Calculated properties

According to PET-OMat-S (machine-learned potential), HfFeS<sub>2</sub> (hafnium iron sulfide) (P-31m, trigonal) (remark: not the ground state; doubtful: the cell and its end members may not have kept one structure) has a mixing energy relative to HfS and FeS in the P63/mmc structure of 5.299 meV per atom.